{"formula": "clean monoclinic HfO₂(1̄11) surface", "case": "reaction Hf* + Hacnac(g) → Hf(acnac)* + H* (on O) (acnac = 4-iminopent-2-en-2-olate) at a top Hf atom (originally bonded to 6 O), cell area 1.31 nm²", "xc": "rev-vdW-DF2//r2SCAN+rVV10", "remark": "not checked against measurements", "reaction energy of the ligand's uptake [eV]": -2.13}
{"formula": "α-AlF₃(011̄2) (CN = 5 site)", "case": "reaction Al* + N2H4(g) → Al(N2H4)* at a top Al atom (originally bonded to 5 F), cell area 1.92 nm²", "xc": "r2SCAN+rVV10", "remark": "not checked against measurements", "reaction energy of the ligand's uptake [eV]": -2.57}